DFT results

orthorhombic ordered Hf0.25Zr0.75O2 (#21) was studied in GGA-PBEsol, where its bulk modulus B equals 185 GPa.
tetragonal CsRbMnCl4 (#107) (spins alternating (101) planes) was studied in GGA-PBE, where its net spin moment equals 0.00 Bohr magnetons per atom.
Within GGA-PBE, Co2MoVAs4 (P-6m2) is found to have a D(E) averaged from about 0.2 eV below to about 0.2 eV above EF of 0.510 states/eV per atom.
Within vdW-DF-cx, cubic magnesium plumbide (#225) is found to have a G_Hill of 25.73 GPa, an isotropic Young's modulus in the Voigt–Reuss–Hill (VRH) scheme of 64.01 GPa, a C11 of 70.48 GPa, a C12 of 27.18 GPa, a C44 of 28.88 GPa and a Poisson's ratio νH in the Hill approximation of 0.244. Measurements on it find a shear modulus of 28.3 GPa, a Young's modulus of 68.2 GPa, a C11 of 71.7 GPa, a C12 of 22.1 GPa, a C44 of 30.9 GPa and a Poisson's ratio of 0.21.
tetragonal TiWO5 (#107) was studied in PET-OMat-S+D3(BJ) (machine-learned potential), where its min. optical phonon freq. at Γ (imag. as negative) equals -187.1 cm-1.
trigonal Ge3Si5C5Sn3 (#156) (-1% uniaxial strain along [1-100]) was studied in revTPSS, where its calculated E_gap equals 0.00 eV.
Within GGA-PBE, hexagonal MnNiP (#189) (-0.8% biaxial strain in the (0001) plane) is found to have a calculated E_gap of 0.00 eV.
A sheet of lead monoxide (+1% biaxial strain in its plane) was studied in GGA-PBEsol (remark: without LO-TO splitting), where its highest Γ-point phonon frequency equals 470 cm-1.
Cu2NiSe3 (P-6m2) was studied in GGA-PBEsol, where its D(E) averaged from about 0.4 eV below to about 0.4 eV above EF equals 0.692 states/eV per atom.
Within MACE-MPA-0+D3(BJ) (machine-learned potential), Ag2ZnSiSe4 (P1) is found to have a heat of formation of -0.32 eV/atom.
Within GGA-PBE, cubic NiW2 (#225) is found to have a volume per atom of 16.1 Å3/atom.
Within GGA-PBEsol, a sheet of ordered W0.75Mo0.25S2 is found to have a length of lattice vector a of 6.290 Å, a mean nearest-neighbour distance of 2.397 Å, a z_max − z_min of the atomic positions of 3.132 Å, a distance from molybdenum to the closest atom in its first coordination shell of 2.397 Å and a longest center-to-vertex distance in the Mo coordination polyhedron of 2.397 Å.